Computed values

[rSCAN] gamma-CuI in F-43m, #216: elastic modulus C44 = 22.03 GPa, Poisson's ratio (Hill) = 0.341, vL (polycrystal) = 3.329 km/s, transverse sound velocity vt of the polycrystalline aggregate = 1.634 km/s, elastic Debye temperature θD = 180.5 K; vs expt.: C44 = 18.2 GPa (sphalerite), longitudinal speed of sound = 2.797 km/s (zincblende, single crystal, 300 K, Hill average of single-crystal constants, ultrasonic pulse), Debye temperature = 181 K (zincblende)
[DFT-PBEsol] cubic Na3SbS4, -2% uniaxial strain along [111]: lowest zone-center optical phonon frequency (negative if imaginary) = 56.98 cm^-1, ⟨ε∞⟩ = 5.090, n_avg (long-wavelength limit, mean over directions) = 2.256